hydroxylated m-HfO2(-111) with terminal and bridging OH coverages of 2.3 and 2.3 nm⁻², C atom (bonded to 3 H and N; one of 8 alike) of intact adsorbed Sn(NMe2)4, adsorbed at a surface density of 0.76 × 10¹⁴ per cm² by r²SCAN ΔSCF on r²SCAN+rVV10 geometries (remark: not checked against measurements; at best metastable, as a reacted form is lower) => carbon 1s binding energy minus that of carbon bonded to 3 hydrogen atoms and one nitrogen atom in gaseous Sn(NMe2)4 -0.57 eV, initial-state C 1s binding-energy shift vs. C bound to 3 H and N in gas-phase TDMASn 0.28 eV, ΔE_FS(C 1s) relative to C bonded to 3 H and N in gaseous Sn(NMe2)4 -0.85 eV